First-principles data

compound; space group; system; theory; Seebeck coefficient without doping at 600 K [μV/K]
Y₂GeCl₂; R3̄m; temperature: 600, bands: hse06; Boltzmann transport at a constant relaxation time (r2SCAN's bands fitted to HSE06's, with spin-orbit coupling); -283